First-principles data

quartz (SiO₂) (#154), Sn_Si-Hᵢ, charge 0, spin 1/2, about C1 symmetry, nucleus: Si with 4 O at 1.59 to 1.62 Å, 3.3 Å from the atom with the most spin; DFT-HSE06; N↑ − N↓ in the atom's Voronoi cell 0.005 electrons; spin-up minus spin-down s occupation in the atom's PAW sphere 0.001 electrons; net p-electron spin within the atom's projector augmented-wave sphere 0.002 electrons; integrated d spin density inside the atomic PAW sphere 0.002 electrons
4H-SiC (P63mc), P on Si's site next to a vacancy of Si, 4H polytype, charge 0, spin 3/2, on the hexagonal site of Si and the quasi-cubic site of Si, about Cs symmetry, nucleus: Si with 4 C at 1.84 to 1.90 Å, 3.71 Å from the atom with the most spin, mean of 2 alike; PBEsol on HSE06 geometries; N↑ − N↓ in the atom's Voronoi cell 0.014 electrons